Computed values

With HSE06 hybrid DFT, we obtain for Rh2As2SeS (space group Pm, #6) (remark: doubtful: it includes the strain energy of another functional's geometry) a ΔE_mix vs. Pmn21 RhAsS and Pmn21 RhAsSe of 11.70 meV/atom. With PBEsol0, we obtain for Rh4As4Se3S (space group Cm) (remark: doubtful: it includes the strain energy of another functional's geometry) a ΔE_mix vs. Pmn21 RhAsS and Pmn21 RhAsSe of 7.756 meV/atom.